DFT results

RhSbO4 (space group No. 65) / DFT (r2SCAN) / electronic DOS in a window of about ±0.2 eV centered on the Fermi energy 0.093 states/eV per atom
silver sulphide (space group No. 63) / hybrid DFT (HSE06) (remark: doubtful: it relaxed to a cell whose proportions differ from the given one's by over 8%) / computed minimum direct energy gap 1.914 eV [experimental value: Ag2S (P21/c): band gap = 1.1 eV (approximate value)]
TiTa2W3 (space group No. 10) / DFT-PBEsol / longitudinal sound speed in the polycrystalline material 4.653 km/s / shear sound speed (polycrystalline) 2.252 km/s / θ_D from the mean sound velocity 297.6 K
Ru3CN2 (space group No. 38), lattice fixed to that of Ta3CN2 / hybrid DFT (HSE06) / lowest ω_opt(Γ) (< 0 if imaginary) -266.7 1/cm